Formula & Symmetry & Case & Method & Remark & A$_{iso}$(⁵⁵Mn) [MHz] & ⁵⁵Mn anisotropic hyperfine coupling b (A∥ = a + 2b) [MHz] \\
\hline
zincblende SiGe & F-43m, cubic & Mn dopant on a Si site (Mn$_{Si}$), an ordered alloy, charge +1, spin 1, about Td symmetry, nucleus: Mn with 4 Ge at 2.51 Å, part of the defect and with the most spin & r2SCAN on HSE06 geometries & transition-metal guests' couplings missed their lab check; may be spin-contaminated; the orbital term is left out, and may be large & 42.8 & 0.00 \\